Crystal, Space group, System, Functional, Calculated band-gap energy [eV], measured
orthorhombic Ta2O5 (tantalum oxide), Pmmn, at a pressure of 5 GPa, HSE06 hybrid DFT, 3.66, Ta2O5 (phase not stated): band gap 4.0 eV (n-type)
trigonal C2N3Ta2Ti3, P3m1, -, AM05, 0.00, -
zircon-type HfO4Si, -, -3% axial strain along [110] at fixed cross-section, RS-DDH+SOC, 8.29, unstrained HfO4Si (amorphous): band gap 6.0 eV
orthorhombic Bi2O5Si, Cmc21, -1.5% biaxial (100) strain at constant perpendicular cell length, HISS, 4.70, -